First-principles data

Compound, Symmetry, Functional, Density of states within about 0.2 eV of the Fermi energy [states/eV per atom], Mean Fermi velocity ⟨vF⟩ [10⁵ m/s], Spin polarization near the Fermi level [%], Maximum site-projected spin moment [Bohr magnetons]
Fe2OSe, "R-3m, No. 166", DFT (PBEsol), 0.910, 2.352, -38.84, 2.814